Calculated properties

According to harmonic transition-state theory on RPBE//rev-vdW-DF2, the reaction MoF6* + H* → MoF5* + HF* on Mo(321) precovered with 10.8 H per nm² (1.11 nm² cell) (remark: an adsorbed state may be short-lived; a ligand has nearly left the adsorbed molecule; the barrier may be too low, as DFT didn't follow the whole path; only an estimate, as no saddle converged; may be too fast, as any rise to the separated fragments isn't counted) has a common logarithm of the rate constant of the forward reaction in s⁻¹ per site, at 200 °C and unit coverages of -1.7, a common logarithm of the rate constant of the forward reaction in s⁻¹ per site, at 300 °C and unit coverages of 1.1 and a common logarithm of the rate constant of the forward reaction in s⁻¹ per site, at 400 °C and unit coverages of 3.0.
At the harmonic transition-state theory on rev-vdW-DF2 level, bond cleavage in SiHCH3* yielding CH3* and SiH* on a hexagonal MoSi2(10-11) surface terminated by Si atoms (remark: this method missed its lab check on barriers) shows a log10(k1/s⁻¹), forward step, T = 200 °C of 0.6, a log10(k1/s⁻¹), forward step, T = 300 °C of 2.7, a log10(k1/s⁻¹), forward step, T = 400 °C of 4.2 and a log10 of the backward rate constant in site⁻¹ s⁻¹ at 300 °C and unit coverages of 1.1.
According to harmonic transition-state theory on rev-vdW-DF2, the loss of one H atom from adsorbed CH3CNCH3 to the Ru(10-11) surface, leaving CH3NCCH2* and H* (remark: this method missed its lab check on barriers) has a log10(k1/s⁻¹), forward step, T = 200 °C of 9.5, a log10(k1/s⁻¹), forward step, T = 300 °C of 10.1, a log10(k1/s⁻¹), forward step, T = 400 °C of 10.5 and a log10 of the backward rate constant in site⁻¹ s⁻¹ at 300 °C and unit coverages of 6.8.
According to harmonic transition-state theory on RPBE//rev-vdW-DF2, the loss of one O atom from adsorbed CHCHO to the Ir(211) surface, leaving C2H2* and O* has a log10(k1/s⁻¹), forward step, T = 200 °C of -1.2, a log10(k1/s⁻¹), forward step, T = 300 °C of 1.2, a log10(k1/s⁻¹), forward step, T = 400 °C of 2.9 and a log10 of the backward rate constant in site⁻¹ s⁻¹ at 300 °C and unit coverages of -2.7.
According to harmonic transition-state theory on r²SCAN+rVV10//rev-vdW-DF2, the reaction CHCHC* → CHC* + CH* on Rh(111) (remark: the same calculation in rev-vdW-DF2 missed its lab check on barriers; the slab's lower magnetic state isn't used) has a log10(k1/s⁻¹), forward step, T = 200 °C of 1.5, a log10(k1/s⁻¹), forward step, T = 300 °C of 3.6, a log10(k1/s⁻¹), forward step, T = 400 °C of 5.1 and a log10 of the backward rate constant in site⁻¹ s⁻¹ at 300 °C and unit coverages of 1.2.
According to harmonic transition-state theory on r²SCAN+rVV10//rev-vdW-DF2, the reaction Ti(CH3CH(CH3)OH)(CH3CH(CH3)O)3(NH)* → Ti(CH3CH(CH3)O)3(NH)* + CH3CH(CH3)OH* on N/Ti-terminated TiN(100) (remark: the same calculation in rev-vdW-DF2 missed its lab check on barriers) has a log10(k1/s⁻¹), forward step, T = 200 °C of 8.2, a log10(k1/s⁻¹), forward step, T = 300 °C of 9.1, a log10(k1/s⁻¹), forward step, T = 400 °C of 9.7 and a log10 of the backward rate constant in site⁻¹ s⁻¹ at 300 °C and unit coverages of 7.1.
At the harmonic transition-state theory on RPBE//rev-vdW-DF2 level, the reaction HCl* → Cl* + H* on Al-terminated θ-CuAl2(001) precovered with 9.6 Cl per nm² (surface cell area 1.46 nm²) (remark: the surface itself rearranges; the layer has a lower arrangement that the search missed; may include a further rebuilding of the surface) shows a log10(k1/s⁻¹), forward step, T = 200 °C of 3.3, a log10(k1/s⁻¹), forward step, T = 300 °C of 4.8 and a log10(k1/s⁻¹), forward step, T = 400 °C of 5.8.
According to harmonic transition-state theory on r²SCAN+rVV10//rev-vdW-DF2, the reaction AlH2(CH3)* → AlH(CH3)* + H* on Al-terminated γ-TiAl(110) (remark: the same calculation in rev-vdW-DF2 missed its lab check on barriers; the slab's lower magnetic state isn't used) has a log10(k1/s⁻¹), forward step, T = 200 °C of 12.4, a log10(k1/s⁻¹), forward step, T = 300 °C of 12.4, a log10(k1/s⁻¹), forward step, T = 400 °C of 12.4, a log10 of the backward rate constant in site⁻¹ s⁻¹ at 300 °C and unit coverages of 8.5 and a log10 γ at 300 °C, γ = reaction probability per gas-surface collision of 0.0.
At the harmonic transition-state theory on RPBE//rev-vdW-DF2 level, the reaction Ta(N(CH3)2)(NH3)* → Ta(HN(CH3)2)(NH2)* on N-terminated ε-TaN(10-11) shows a log10(k1/s⁻¹), forward step, T = 200 °C of 4.2, a log10(k1/s⁻¹), forward step, T = 300 °C of 5.6, a log10(k1/s⁻¹), forward step, T = 400 °C of 6.6 and a log10(k_rev/s⁻¹) at 300 °C of 4.7.
According to harmonic transition-state theory on rev-vdW-DF2, Mo(NH)Br4* dissociation to MoBr4* + NH* on β-Mo2N(001) (Mo/N termination) (remark: this method missed its lab check on barriers; further bonds break past the saddle) has a log10(k1/s⁻¹), forward step, T = 200 °C of 3.5, a log10(k1/s⁻¹), forward step, T = 300 °C of 5.4, a log10(k1/s⁻¹), forward step, T = 400 °C of 6.6 and a log10 of the backward rate constant in site⁻¹ s⁻¹ at 300 °C and unit coverages of -0.4.
According to harmonic transition-state theory on optB88-vdW//rev-vdW-DF2, Al(CH3)2ClF* dissociation to Al(CH3)2Cl* + F* on the IrAl(110) surface exposing both Al and Ir (remark: the same calculation in rev-vdW-DF2 missed its lab check on barriers) has a log10(k1/s⁻¹), forward step, T = 200 °C of 3.5, a log10(k1/s⁻¹), forward step, T = 300 °C of 5.3, a log10(k1/s⁻¹), forward step, T = 400 °C of 6.5 and a log10 of the backward rate constant in site⁻¹ s⁻¹ at 300 °C and unit coverages of 5.9.
According to harmonic transition-state theory on rev-vdW-DF2, the reaction Si(CH3)(OC(CF3)(CHC(CF3)(O)))* → hfac* + SiCH3* on Cu(111) (hfac: hexafluoroacetylacetonate) (remark: this method missed its lab check on barriers) has a log10(k1/s⁻¹), forward step, T = 200 °C of 7.4, a log10(k1/s⁻¹), forward step, T = 300 °C of 8.5, a log10(k1/s⁻¹), forward step, T = 400 °C of 9.3 and a log10 of the backward rate constant in site⁻¹ s⁻¹ at 300 °C and unit coverages of 11.7.
According to harmonic transition-state theory on rev-vdW-DF2, the reaction (Cp)* + O* → cyclo[CCHCHCHCH]* + OH* on W(110) (remark: this method missed its lab check on barriers) has a common logarithm of the rate constant of the forward reaction in s⁻¹ per site, at 200 °C and unit coverages of -1.2, a common logarithm of the rate constant of the forward reaction in s⁻¹ per site, at 300 °C and unit coverages of 1.3, a common logarithm of the rate constant of the forward reaction in s⁻¹ per site, at 400 °C and unit coverages of 3.1 and a log10 of the backward rate constant in site⁻¹ s⁻¹ at 300 °C and unit coverages of 10.0.
At the harmonic transition-state theory on rev-vdW-DF2 level, the reaction CNC* → CN* + C* on Co(0001) (remark: this method missed its lab check on barriers) shows a log10(k1/s⁻¹), forward step, T = 200 °C of 8.4, a log10(k1/s⁻¹), forward step, T = 300 °C of 9.4, a log10(k1/s⁻¹), forward step, T = 400 °C of 10.0 and a log10 of the backward rate constant in site⁻¹ s⁻¹ at 300 °C and unit coverages of 3.3.
At the harmonic transition-state theory on r²SCAN+rVV10//rev-vdW-DF2 level, the reaction Zr(Cp)* → Zr* + (Cp)* on Si-terminated ZrSi2(021) (axes c < a < b) (remark: the same calculation in rev-vdW-DF2 missed its lab check on barriers; the saddle has no imaginary mode on a rigid slab; the surface itself rearranges; DFT didn't follow the whole path) shows a log10(k1/s⁻¹), forward step, T = 200 °C of -21.2, a log10(k1/s⁻¹), forward step, T = 300 °C of -15.4, a log10(k1/s⁻¹), forward step, T = 400 °C of -11.3 and a log10 of the backward rate constant in site⁻¹ s⁻¹ at 300 °C and unit coverages of 1.9.
At the harmonic transition-state theory on optB88-vdW//rev-vdW-DF2 level, the reaction ScCp2Cl* → ScCpCl* + (Cp)* on Al/Sc-terminated Al3Sc(111) (remark: the same calculation in rev-vdW-DF2 missed its lab check on barriers; DFT didn't follow the whole path) shows a log10(k1/s⁻¹), forward step, T = 200 °C of 10.1, a log10(k1/s⁻¹), forward step, T = 300 °C of 10.5, a log10(k1/s⁻¹), forward step, T = 400 °C of 10.8, a log10 of the backward rate constant in site⁻¹ s⁻¹ at 300 °C and unit coverages of 3.9 and a log10 γ at 300 °C, γ = reaction probability per gas-surface collision of 0.0.
At the harmonic transition-state theory on r²SCAN+rVV10//rev-vdW-DF2 level, the reaction Ru(dmbd)(CO)3* → Ru(CH3C(CH2)C(CH2)CH2)(CO)3* + H* on Ru/Si-terminated CsCl-type RuSi(110) (dmbd: 2,3-dimethylbutadiene) (remark: the same calculation in rev-vdW-DF2 missed its lab check on barriers) shows a log10(k1/s⁻¹), forward step, T = 200 °C of 1.7, a log10(k1/s⁻¹), forward step, T = 300 °C of 3.6, a log10(k1/s⁻¹), forward step, T = 400 °C of 4.9, a log10 of the backward rate constant in site⁻¹ s⁻¹ at 300 °C and unit coverages of -5.2 and a log10 γ at 300 °C, γ = reaction probability per gas-surface collision of -5.5.
According to harmonic transition-state theory on r²SCAN+rVV10//rev-vdW-DF2, scission of the bond between Al and CH3CH(CH2)CH3 in Al(CH3CH(CH2)CH3)2(acac)* giving Al(CH3CH(CH2)CH3)(acac)* + CH3CH(CH2)CH3* on the Al/Rh-terminated RhAl(110) slab (acac: acetylacetonate) (remark: the same calculation in rev-vdW-DF2 missed its lab check on barriers; only an estimate, as no saddle converged) has a log10(k1/s⁻¹), forward step, T = 200 °C of 8.8, a log10(k1/s⁻¹), forward step, T = 300 °C of 9.4, a log10(k1/s⁻¹), forward step, T = 400 °C of 9.8, a log10 of the backward rate constant in site⁻¹ s⁻¹ at 300 °C and unit coverages of 4.4 and a log10 γ at 300 °C, γ = reaction probability per gas-surface collision of 0.0.
According to harmonic transition-state theory on rev-vdW-DF2, the reaction cyclo[CH(Si)CHCHCHCH]* → (Cp)* + Si* on Co/Si-terminated CoSi(100) (remark: this method missed its lab check on barriers) has a log10(k1/s⁻¹), forward step, T = 200 °C of 9.9, a log10(k1/s⁻¹), forward step, T = 300 °C of 10.6, a log10(k1/s⁻¹), forward step, T = 400 °C of 11.0 and a log10 of the backward rate constant in site⁻¹ s⁻¹ at 300 °C and unit coverages of 9.7.